Calculated properties

I-42m Ag2ZnSnS4(110)/I-42d CuAlTe2(001) interface | r2SCAN+rVV10 with HSE06 band edges | E_v(Ag2ZnSnS4) - E_v(CuAlTe2): -0.276 eV | E_c(Ag2ZnSnS4) - E_c(CuAlTe2): -1.06 eV
Fm-3m RbI(100) on Fm-3m CaO(100) | r2SCAN+rVV10 with HSE06 band edges | E_v(RbI) - E_v(CaO): -0.723 eV | E_c(RbI) - E_c(CaO): -1.43 eV
I41/amd TiO2(101)/Cmcm Ta3N5(001) interface | r2SCAN+rVV10 with HSE06 band edges | E_v(TiO2) - E_v(Ta3N5): -1.58 eV | E_c(TiO2) - E_c(Ta3N5): -0.222 eV
F-43m BAs(110)/F-43m AlP(110) interface | r2SCAN+rVV10 with HSE06 band edges | E_v(BAs) - E_v(AlP): 1.11 eV | E_c(BAs) - E_c(AlP): 0.596 eV
Pn-3m Ag2O(100)/I-42d SiO2(001) interface | r2SCAN+rVV10 with HSE06 band edges | E_v(Ag2O) - E_v(SiO2): 3.27 eV | E_c(Ag2O) - E_c(SiO2): -3.53 eV
I-42m Cu2ZnGeSe4(001)/Cm InGa3N4(010) [wurtzite (11-20)] interface | r2SCAN+rVV10 with HSE06 band edges | E_v(Cu2ZnGeSe4) - E_v(InGa3N4): 0.540 eV | E_c(Cu2ZnGeSe4) - E_c(InGa3N4): -0.852 eV
I4/mmm Ca4P2O(001)/P3221 SiO2(01-11) interface | r2SCAN+rVV10 with HSE06 band edges | E_v(Ca4P2O) - E_v(SiO2): 4.53 eV | E_c(Ca4P2O) - E_c(SiO2): -1.30 eV
R-3m RbErO2(10-14) on Fm-3m PbSe(110) | r2SCAN+rVV10 with HSE06 band edges (remark: 4f levels left out) | E_v(RbErO2) - E_v(PbSe): -2.21 eV | E_c(RbErO2) - E_c(PbSe): 2.57 eV
P4/nmm Ba2OTe(001)/P-1 HfZrO4(001) [baddeleyite (001)] interface | r2SCAN+rVV10 with HSE06 band edges | E_v(Ba2OTe) - E_v(HfZrO4): 2.55 eV | E_c(Ba2OTe) - E_c(HfZrO4): -0.398 eV
Fm-3m Cs2PtCl6(111)/Fm-3m Cs2SnCl6(111) interface | r2SCAN+rVV10 with HSE06 band edges | E_v(Cs2PtCl6) - E_v(Cs2SnCl6): 0.435 eV | E_c(Cs2PtCl6) - E_c(Cs2SnCl6): -0.330 eV
P-6m2 InSe(0001)/Pm-3m BaSnO3(100) interface | r2SCAN+rVV10 with HSE06 band edges | E_v(InSe) - E_v(BaSnO3): 0.873 eV | E_c(InSe) - E_c(BaSnO3): -0.611 eV
P213 RuSi(110) on F-43m ZnSe(110) | r2SCAN+rVV10 with HSE06 band edges | E_v(RuSi) - E_v(ZnSe): 1.04 eV | E_c(RuSi) - E_c(ZnSe): -0.603 eV
F-43m ZnSe(110)/P41212 SiO2(100) interface | r2SCAN+rVV10 with HSE06 band edges | E_v(ZnSe) - E_v(SiO2): 2.32 eV | E_c(ZnSe) - E_c(SiO2): -2.89 eV
R-3c AlF3(10-14)/P-4m2 InGaP2(100) [zincblende (110)] interface | r2SCAN+rVV10 with HSE06 band edges | E_v(AlF3) - E_v(InGaP2): -6.78 eV | E_c(AlF3) - E_c(InGaP2): 2.19 eV
F-43m ErNiSb(110)/I-42d CuGaS2(110) interface | r2SCAN+rVV10 with HSE06 band edges (remark: 4f levels left out) | E_v(ErNiSb) - E_v(CuGaS2): 0.918 eV | E_c(ErNiSb) - E_c(CuGaS2): -0.868 eV
R-3m NaErS2(10-14) on Fd-3m Si(110), fit 3 | r2SCAN+rVV10 with HSE06 band edges (remark: 4f levels left out) | E_v(NaErS2) - E_v(Si): -2.09 eV | E_c(NaErS2) - E_c(Si): -0.0711 eV
Cmcm Ca3VN3(001)/I-42d CuInS2(110) interface | r2SCAN+rVV10 with HSE06 band edges | E_v(Ca3VN3) - E_v(CuInS2): -0.0927 eV | E_c(Ca3VN3) - E_c(CuInS2): 0.626 eV
I4/mmm Bi2O2Se(101)/Pmn21 AgCu2PS4(010) interface | r2SCAN+rVV10 with HSE06 band edges | E_v(Bi2O2Se) - E_v(AgCu2PS4): 0.383 eV | E_c(Bi2O2Se) - E_c(AgCu2PS4): -1.16 eV
P63/m Ca5P3O12F(0001) on P63/mmc MoS2(0001) | r2SCAN+rVV10 with HSE06 band edges | E_v(Ca5P3O12F) - E_v(MoS2): -1.54 eV | E_c(Ca5P3O12F) - E_c(MoS2): 4.56 eV
P21/m TiS3(10-1)/P-3m1 HfSe2(0001) interface | r2SCAN+rVV10 with HSE06 band edges | E_v(TiS3) - E_v(HfSe2): 0.285 eV | E_c(TiS3) - E_c(HfSe2): 0.372 eV
Pmc21 InGaN2(010) [wurtzite (10-10)]/C2/m HgCdO2(100) interface, coincidence cell 2 | r2SCAN+rVV10 with HSE06 band edges | E_v(InGaN2) - E_v(HgCdO2): 0.330 eV | E_c(InGaN2) - E_c(HgCdO2): 0.0738 eV
Pnma YScO3(100)/F-43m ZnS(110) interface | r2SCAN+rVV10 with HSE06 band edges | E_v(YScO3) - E_v(ZnS): -1.56 eV | E_c(YScO3) - E_c(ZnS): 1.34 eV
R-3m NaScO2(10-14)/P42/mnm SnO2(100) interface, coincidence cell 2 | r2SCAN+rVV10 with HSE06 band edges | E_v(NaScO2) - E_v(SnO2): 1.16 eV | E_c(NaScO2) - E_c(SnO2): 4.10 eV
Fd-3m Gd2Ti2O7(110)/F-43m GaAs(110) interface | r2SCAN+rVV10 with HSE06 band edges (remark: 4f levels left out) | E_v(Gd2Ti2O7) - E_v(GaAs): -3.26 eV | E_c(Gd2Ti2O7) - E_c(GaAs): -0.0783 eV